We ran PBEsol on Cd3PbSe4 in Pm-3m (remark: without LO-TO splitting) and found that its highest phonon wavenumber at q = 0 (without LO–TO splitting) is 151 cm^-1.
We ran LAK on ZnAlNO in Pmc21 (remark: doubtful: it includes the strain energy of another functional's geometry) and found that its ΔHf is -1.75 eV atom⁻¹.